We ran r²SCAN+D3(BJ)-ATM on La2YAl3O9 [P-3m1] (+1.6% uniaxial strain along [11-20], other dimensions held) and found that its mean electron effective mass is 0.53 electron masses.